r²SCAN+rVV10 run on ZnInGaS4 (I-4) finished: net spin moment = 0.00 Bohr magnetons per atom
band alignment in G0W0 (on r²SCAN's bands) run on wolframite InTaO4 (P2/c), (010) surface finished: G0W0 ionization potential = 8.37 eV, electron affinity χ of the lowest-energy surface from G_0W_0 = 2.60 eV
DD-RSH-CAM with spin-orbit coupling run on triclinic As1 Cu2 K1 S3 (P-1) finished: calculated bandgap = 2.72 eV
HSE06 run on monoclinic Ba8 O72 Pb1 Te7 W16 (Cm) finished: calculated fundamental gap including spin–orbit effects = 2.87 eV
PBEsol run on orthorhombic Al1 Pd1 Zr1 (Amm2) finished: bulk modulus B = 148 GPa
r2SCAN run on rhombohedral Ni2 O6 Sb1 Zn1 (R3) finished: highest magnetic moment on any atom = 1.56 Bohr magnetons, magnetisation μ0M = 0.00 T, energy gain of the FM state over the most stable alternative spin configuration = -10 meV per magnetic atom
r2SCAN run on orthorhombic Al1 Mo1 Zr1 (Amm2), (011) slab finished: surface energy = 2.18 J/m²
r2SCAN run on monoclinic Ge1 O5 Sc2 (C2/c) finished: bulk modulus B = 187 GPa
r²SCAN+U run on NiNb2O6 (P42/mnm) finished: net spin moment = 0.00 Bohr magnetons per atom
r2SCAN run on trigonal Co2 Mn1 (P-3m1), (01-11) slab finished: surface energy = 2.05 J/m²
r2SCAN run on tetragonal S1 Sb4 Sc5 (I4/mmm) finished: mean atomic volume = 24.0 Å3/atom
r2SCAN run on cubic Al6 Cd4 O12 Te1 (I-43m) finished: mean atomic volume = 15.7 Å3/atom